Computed values

According to r2SCAN meta-GGA, Nb6InSi (Pm-3) has a permittivity at 633 nm (ε1) of 2.1 and a permittivity at 633 nm (ε2) of 24.
According to r2SCAN+rVV10, Au2AgK3Cl9 (P-3m1) has a permittivity at 633 nm (ε1) of -1.2 and a permittivity at 633 nm (ε2) of 0.95.
At the r2SCAN meta-GGA level, Pd5Cu3 (Fmmm) shows a permittivity at 633 nm (ε1) of -12 and a permittivity at 633 nm (ε2) of 18.
At the r2SCAN meta-GGA level, Ru2CeP2 (I4/mmm) shows a permittivity at 633 nm (ε1) of 4.8 and a permittivity at 633 nm (ε2) of 20.
According to r2SCAN meta-GGA, PtIr4Rh4 (I4/mmm) has a permittivity at 633 nm (ε1) of -33 and a permittivity at 633 nm (ε2) of 36.
At the r2SCAN meta-GGA level, Pt12Y3Sb (P4/mmm) shows a permittivity at 633 nm (ε1) of 13 and a permittivity at 633 nm (ε2) of 24.
At the r2SCAN meta-GGA level, Ni2Gd (Fd-3m) shows a permittivity at 633 nm (ε1) of -4.8 and a permittivity at 633 nm (ε2) of 25.
At the r2SCAN meta-GGA level, SnAlV6 (Pm-3) shows a permittivity at 633 nm (ε1) of 7.2 and a permittivity at 633 nm (ε2) of 27.
According to r2SCAN meta-GGA, ordered ScSe0.5S0.5 (P63/mmc) has a permittivity at 633 nm (ε1) of -7.7 and a permittivity at 633 nm (ε2) of 12.
At the r2SCAN meta-GGA level, Mg6Ni2Ga (Immm) shows a permittivity at 633 nm (ε1) of -12 and a permittivity at 633 nm (ε2) of 23.
At the r2SCAN meta-GGA level, La2PtGa2 (C2/m) shows a permittivity at 633 nm (ε1) of -3.6 and a permittivity at 633 nm (ε2) of 13.
According to r2SCAN meta-GGA, SnCu7 (Fm-3m) has a permittivity at 633 nm (ε1) of -13 and a permittivity at 633 nm (ε2) of 9.1.
According to r2SCAN meta-GGA, AgPd4Sb (C2/m) has a permittivity at 633 nm (ε1) of -8.0 and a permittivity at 633 nm (ε2) of 16.
According to r2SCAN meta-GGA, AuTiHf2N (P4/mmm) has a permittivity at 633 nm (ε1) of 3.7 and a permittivity at 633 nm (ε2) of 20.
According to r2SCAN meta-GGA, Ni2MgPr2 (P4/mbm) has a permittivity at 633 nm (ε1) of -5.1 and a permittivity at 633 nm (ε2) of 23.
According to r2SCAN meta-GGA, InRh2La6 (C2/m) has a permittivity at 633 nm (ε1) of -4.3 and a permittivity at 633 nm (ε2) of 22.
According to r2SCAN meta-GGA, Ni2Lu3Ge3 (Cmcm) has a permittivity at 633 nm (ε1) of 3.5 and a permittivity at 633 nm (ε2) of 18.
According to r2SCAN meta-GGA, Rb9Au3O2 (P-3m1) has a permittivity at 633 nm (ε1) of 1.5 and a permittivity at 633 nm (ε2) of 1.2.
According to r2SCAN+rVV10, La2GeP (Cmcm) has a permittivity at 633 nm (ε1) of 8.5 and a permittivity at 633 nm (ε2) of 10.
According to r2SCAN meta-GGA, La6C2O3N (C2/m) has a permittivity at 633 nm (ε1) of 3.7 and a permittivity at 633 nm (ε2) of 4.2.
According to r2SCAN meta-GGA, Pt6Rh2Ta (P42/mnm) has a permittivity at 633 nm (ε1) of -8.8 and a permittivity at 633 nm (ε2) of 28.
According to r2SCAN meta-GGA, NbMgSr2O6 (Fm-3m) has a permittivity at 633 nm (ε1) of 2.3 and a permittivity at 633 nm (ε2) of 0.17.
At the r2SCAN+rVV10 level, Sc4MgYSe8 (R3m) shows a permittivity at 633 nm (ε1) of 6.8 and a permittivity at 633 nm (ε2) of 0.17.
According to r2SCAN meta-GGA, Ti6NiC4 (Cmcm) has a permittivity at 633 nm (ε1) of 4.8 and a permittivity at 633 nm (ε2) of 15.
At the r2SCAN meta-GGA level, PtRu2Hf3 (P4/mmm) shows a permittivity at 633 nm (ε1) of -1.5 and a permittivity at 633 nm (ε2) of 16.
According to r2SCAN meta-GGA, Zn3Sc (P63/mmc) has a permittivity at 633 nm (ε1) of -9.6 and a permittivity at 633 nm (ε2) of 16.
According to r2SCAN+rVV10, Tl2CsTeSe (P21/m) has a permittivity at 633 nm (ε1) of 6.8 and a permittivity at 633 nm (ε2) of 5.1.
According to r2SCAN meta-GGA, Al4Ir3MgLa2 (P-4m2) has a permittivity at 633 nm (ε1) of -2.2 and a permittivity at 633 nm (ε2) of 18.
At the r2SCAN meta-GGA level, Sc6Pd5Sb (Cmmm) shows a permittivity at 633 nm (ε1) of -2.6 and a permittivity at 633 nm (ε2) of 8.4.
According to r2SCAN meta-GGA, Ga2Ru2SrB (P4/mmm) has a permittivity at 633 nm (ε1) of 7.8 and a permittivity at 633 nm (ε2) of 11.
At the r2SCAN meta-GGA level, Sc4CoPt3 (I4/mmm) shows a permittivity at 633 nm (ε1) of -5.8 and a permittivity at 633 nm (ε2) of 13.
At the r2SCAN meta-GGA level, half-Heusler BiCuMg (F-43m) shows a permittivity at 633 nm (ε1) of 12 and a permittivity at 633 nm (ε2) of 15.